At the EAM (force field) level, orthorhombic Al4 Co2 Cu3 (Pmmm, No. 47) shows a lowest optical phonon at the zone centre (negative if imaginary) of -44.95 cm⁻¹. According to PET-OMAD-S (machine-learned potential), triclinic Al4 Br1 Cl1 I2 Te4 (P1, No. 1) (remark: doubtful: it includes the strain energy of another functional's geometry) has a formation energy of -0.70 eV/atom. According to GW (G0W0 from PBEsol), okayamalite (Ca2B2SiO7) (uniaxial [100] strain of +1%) has a calculated band gap of 8.24 eV. At the DFT-PBEsol level, tetragonal Co2 Mo1 Ni1 (I4/mmm, No. 139) shows a lattice constant a of 3.592 Å, a lattice constant c of 6.967 Å, a density of 10.07 g/cm³ and a mean distance to the nearest neighbour of 2.502 Å.